First-principles data

[r2SCAN with half a core hole] amorphous In-Ga oxide (In:Ga = 1:5), O atom (neighbours Ga at 1.78 Å (which has 4 O), Ga at 1.79 Å (4 O)), defect-free, quenched sample 6, 1 eV broadening, energy scale calibrated to ZnO's measured peak (remark: such values missed their lab check; a learned potential made the glass): O K-edge onset energy (σ = 0.25 Mb) = 531.90 eV, intensity-weighted mean energy of the O K-edge absorption (528–548 eV) = 538.79 eV, position of the 1st of 3 absorption peaks at the O K edge = 534.9 eV, energy of the 2nd of 3 maxima in the oxygen K-edge X-ray absorption spectrum = 538.5 eV, position of the 3rd of 3 oxygen K-edge X-ray absorption peaks = 543.5 eV
[LAK with a full core hole on r2SCAN geometries] amorphous Ga-Zn oxide (Ga:Zn = 1:2), O atom (neighbours Ga at 1.89 Å (which has 4 O), Ga at 1.90 Å (4 O), Zn at 1.97 Å (4 O)), defect-free, quenched sample 5, 1 eV broadening, energy scale calibrated to ZnO's measured peak (remark: such values missed their lab check; a learned potential made the glass): O K-edge onset energy (σ = 0.25 Mb) = 532.43 eV, intensity-weighted mean energy of the O K-edge absorption (528–548 eV) = 538.57 eV, position of the 1st of 2 absorption peaks at the O K edge = 535.4 eV, energy of the 2nd of 2 maxima in the oxygen K-edge X-ray absorption spectrum = 541.6 eV